First-principles data

Formula & Symmetry & System & Functional & Remark & Direction-averaged ordinary low-field Hall coefficient RH at 295 K (negative for electrons) [×10⁻¹⁰ m³/C] \\
\hline
BaPd2Bi2 & P21/m & r2SCAN structure, axes b < a < c & PBEsol + Boltzmann transport with a constant relaxation time & the same calculation in r2SCAN missed its lab check on Hall coefficients for a constant mean free path; without dispersion, so weakly bound layers or chains may lie too far apart; so anisotropic that a polycrystal's value can lie far from the mean & 3.60 \\